An O atom (neighbours Ga at 1.86 Å (which has 4 O), Zn at 1.99 Å (3 O), Zn at 2.00 Å (4 O), Zn at 2.03 Å (3 O); 2.91 Å from the defect) at an O vacancy (charge +1; the missing O was bonded to 4 Zn; nearest metals Zn at 1.8 Å, Zn at 2.2 Å, Zn at 2.2 Å, Zn at 2.5 Å and Zn at 3.3 Å) in amorphous Ga-Zn-O with Ga:Zn = 1:2 was studied in HSE06 on r2SCAN geometries (remark: not checked against measurements; a learned potential made the glass; it may ionize in a larger cell; this form is never the stable one in HSE06), where its ¹⁷O a_iso equals -149 MHz, its smallest-magnitude principal value of the ¹⁷O hyperfine tensor equals -142 MHz, its principal ¹⁷O hyperfine coupling constant of intermediate magnitude equals -142 MHz and its principal ¹⁷O hyperfine coupling constant of largest magnitude equals -165 MHz.
Within r2SCAN, an O atom (neighbours Ga at 1.86 Å (which has 4 O), Ga at 1.86 Å (4 O), Ga at 1.99 Å (4 O); 2.73 Å from the defect) at an O vacancy (charge +1; the missing O was bonded to 2 Ga and 1 Zn; nearest metals Zn at 1.6 Å, Ga at 1.7 Å, Ga at 3.1 Å, Ga at 3.3 Å and Ga at 3.3 Å) in amorphous Ga-Zn oxide (Ga:Zn = 2:1) (remark: not checked against measurements; a learned potential made the glass; this form is never the stable one in HSE06) is found to have a ¹⁷O a_iso of -116 MHz, a smallest-magnitude principal value of the ¹⁷O hyperfine tensor of -107 MHz, a principal ¹⁷O hyperfine coupling constant of intermediate magnitude of -107 MHz and a principal ¹⁷O hyperfine coupling constant of largest magnitude of -136 MHz.
Within LAK on r2SCAN geometries, an O atom (neighbours Ga at 1.83 Å (which has 4 O), Zn at 1.97 Å (3 O), In at 2.13 Å (5 O); 3.14 Å from the defect) at an O vacancy (charge +1; the missing O was bonded to 1 In, 1 Ga and 1 Zn; nearest metals Ga at 1.5 Å, Zn at 2.0 Å, In at 2.4 Å, Zn at 3.0 Å and In at 3.6 Å) in low-density amorphous InGaZnO4 (5.24 g/cm³) (remark: not checked against measurements; a learned potential made the glass; this form is never the stable one in HSE06) is found to have a ¹⁷O a_iso of -62.4 MHz, a smallest-magnitude principal value of the ¹⁷O hyperfine tensor of -50.0 MHz, a principal ¹⁷O hyperfine coupling constant of intermediate magnitude of -50.8 MHz and a principal ¹⁷O hyperfine coupling constant of largest magnitude of -86.5 MHz.
Within LAK on r2SCAN geometries, an O atom (neighbours In at 2.07 Å (which has 3 O), In at 2.09 Å (4 O), In at 2.20 Å (6 O); 2.14 Å from the defect) at an O vacancy (charge +1; the missing O was bonded to 2 In and 2 Zn; nearest metals In at 1.8 Å, Zn at 2.3 Å, Zn at 2.6 Å, In at 2.6 Å and Zn at 3.3 Å) in amorphous In-Zn-O with In:Zn = 2:1 (remark: not checked against measurements; a learned potential made the glass; it may ionize in a larger cell; this form is never the stable one in HSE06) is found to have a ¹⁷O a_iso of -68.0 MHz, a smallest-magnitude principal value of the ¹⁷O hyperfine tensor of -53.0 MHz, a principal ¹⁷O hyperfine coupling constant of intermediate magnitude of -54.0 MHz and a principal ¹⁷O hyperfine coupling constant of largest magnitude of -98.0 MHz.
Within LAK on r2SCAN geometries, an O atom (neighbours Zn at 1.89 Å (which has 3 O), Zn at 1.99 Å (4 O), In at 2.22 Å (4 O), In at 2.35 Å (6 O); 2.11 Å from the defect) at an O vacancy holding one H (charge 0; as H on metal; the missing O was bonded to 2 In and 2 Zn; nearest metals In at 1.9 Å, In at 2.2 Å, Zn at 2.3 Å, Zn at 2.5 Å and In at 3.5 Å) in amorphous In-Ga-Zn oxide (In:Ga:Zn = 1:1:4) (remark: not checked against measurements; a learned potential made the glass; it may ionize in a larger cell; this form is never the stable one in HSE06) is found to have a ¹⁷O a_iso of -44.4 MHz, a smallest-magnitude principal value of the ¹⁷O hyperfine tensor of -32.3 MHz, a principal ¹⁷O hyperfine coupling constant of intermediate magnitude of -32.7 MHz and a principal ¹⁷O hyperfine coupling constant of largest magnitude of -68.1 MHz.
Within r2SCAN, an O atom (neighbours Ga at 1.84 Å (which has 4 O), Ga at 1.86 Å (4 O), Zn at 2.08 Å (5 O); 2.91 Å from the defect) at an O vacancy (charge +1; the missing O was bonded to 3 Ga and 1 Zn; nearest metals Ga at 1.7 Å, Ga at 2.0 Å, Ga at 2.4 Å, Zn at 2.6 Å and Ga at 3.6 Å) in amorphous In-Ga-Zn oxide (In:Ga:Zn = 1:4:1) (remark: not checked against measurements; a learned potential made the glass; this form is never the stable one in HSE06) is found to have a ¹⁷O a_iso of -28.3 MHz, a smallest-magnitude principal value of the ¹⁷O hyperfine tensor of -17.8 MHz, a principal ¹⁷O hyperfine coupling constant of intermediate magnitude of -18.0 MHz and a principal ¹⁷O hyperfine coupling constant of largest magnitude of -49.0 MHz.
Within HSE06 on r2SCAN geometries, an O atom (neighbours Ga at 1.84 Å (which has 3 O), Zn at 2.11 Å (5 O), In at 2.17 Å (5 O), In at 2.35 Å (5 O); 2.35 Å from the defect) at an O vacancy (charge +1; the missing O was bonded to 1 In, 2 Ga and 1 Zn; nearest metals Ga at 1.9 Å, Zn at 2.0 Å, In at 2.3 Å, Ga at 2.5 Å and Ga at 3.1 Å) in a-InGaZnO (In:Ga:Zn = 1:2:1) (remark: not checked against measurements; a learned potential made the glass; this form is never the stable one in HSE06) is found to have a ¹⁷O a_iso of -68.4 MHz, a smallest-magnitude principal value of the ¹⁷O hyperfine tensor of -53.2 MHz, a principal ¹⁷O hyperfine coupling constant of intermediate magnitude of -53.8 MHz and a principal ¹⁷O hyperfine coupling constant of largest magnitude of -98.2 MHz.
Within r2SCAN, an O atom (neighbours Ga at 1.86 Å (which has 3 O), Zn at 1.90 Å (4 O), Zn at 1.94 Å (5 O); 2.87 Å from the defect) at an O vacancy (charge +1; the missing O was bonded to 2 Ga and 1 Zn; nearest metals Ga at 1.6 Å, Zn at 2.6 Å, Ga at 2.7 Å, Ga at 3.1 Å and Zn at 3.2 Å) in amorphous Ga-Zn-O with Ga:Zn = 1:1 (remark: not checked against measurements; a learned potential made the glass; this form is never the stable one in HSE06) is found to have a ¹⁷O a_iso of -64.8 MHz, a smallest-magnitude principal value of the ¹⁷O hyperfine tensor of -53.0 MHz, a principal ¹⁷O hyperfine coupling constant of intermediate magnitude of -53.2 MHz and a principal ¹⁷O hyperfine coupling constant of largest magnitude of -88.0 MHz.
Within HSE06 on r2SCAN geometries, an O atom (neighbours Zn at 1.93 Å (which has 4 O), Zn at 1.95 Å (4 O), Zn at 1.96 Å (3 O), In at 2.29 Å (6 O); 3.34 Å from the defect) at an O vacancy (charge +1; the missing O was bonded to 1 In and 2 Zn; nearest metals Zn at 1.7 Å, Zn at 1.9 Å, In at 2.4 Å, In at 3.4 Å and Zn at 3.6 Å) in amorphous In-Zn oxide (In:Zn = 1:1) (remark: not checked against measurements; a learned potential made the glass; it may ionize in a larger cell; this form is never the stable one in HSE06) is found to have a ¹⁷O a_iso of -36.3 MHz, a smallest-magnitude principal value of the ¹⁷O hyperfine tensor of -26.9 MHz, a principal ¹⁷O hyperfine coupling constant of intermediate magnitude of -27.2 MHz and a principal ¹⁷O hyperfine coupling constant of largest magnitude of -54.7 MHz.
Within r2SCAN, an O atom (neighbours In at 2.04 Å (which has 4 O), In at 2.11 Å (6 O), In at 2.15 Å (5 O); 3.33 Å from the defect) at an O vacancy (charge +1; the missing O was bonded to 4 In; nearest metals In at 2.0 Å, In at 2.3 Å, In at 2.6 Å, In at 3.4 Å and In at 3.9 Å) in amorphous In-Ga-O with In:Ga = 3:1 (remark: not checked against measurements; a learned potential made the glass; it may ionize in a larger cell; this form is never the stable one in HSE06) is found to have a ¹⁷O a_iso of -36.1 MHz, a smallest-magnitude principal value of the ¹⁷O hyperfine tensor of -26.3 MHz, a principal ¹⁷O hyperfine coupling constant of intermediate magnitude of -26.7 MHz and a principal ¹⁷O hyperfine coupling constant of largest magnitude of -55.3 MHz.
Within HSE06 on r2SCAN geometries, an O atom (neighbours Zn at 1.97 Å (which has 4 O), Zn at 2.02 Å (4 O), In at 2.17 Å (4 O), In at 2.34 Å (6 O); 2.89 Å from the defect) at an O vacancy (charge +1; the missing O was bonded to 2 In and 2 Zn; nearest metals In at 2.0 Å, Zn at 2.3 Å, Zn at 2.5 Å, In at 2.7 Å and Zn at 3.2 Å) in amorphous In-Zn-O with In:Zn = 1:2 (remark: not checked against measurements; a learned potential made the glass; it may ionize in a larger cell; this form is never the stable one in HSE06) is found to have a ¹⁷O a_iso of -69.6 MHz, a smallest-magnitude principal value of the ¹⁷O hyperfine tensor of -57.2 MHz, a principal ¹⁷O hyperfine coupling constant of intermediate magnitude of -57.5 MHz and a principal ¹⁷O hyperfine coupling constant of largest magnitude of -94.1 MHz.
An O atom (neighbours Ga at 1.85 Å (which has 4 O), Ga at 1.86 Å (4 O), Zn at 1.99 Å (4 O); 2.59 Å from the defect) at an O vacancy (charge +1; the missing O was bonded to 2 In and 2 Zn; nearest metals Zn at 1.9 Å, Zn at 2.0 Å, In at 2.4 Å, In at 2.5 Å and Ga at 3.3 Å) in amorphous In-Ga-Zn oxide (In:Ga:Zn = 2:1:1) was studied in r2SCAN (remark: not checked against measurements; a learned potential made the glass; it may ionize in a larger cell; this form is never the stable one in HSE06), where its ¹⁷O a_iso equals -29.0 MHz, its smallest-magnitude principal value of the ¹⁷O hyperfine tensor equals -24.4 MHz, its principal ¹⁷O hyperfine coupling constant of intermediate magnitude equals -24.5 MHz and its principal ¹⁷O hyperfine coupling constant of largest magnitude equals -38.1 MHz.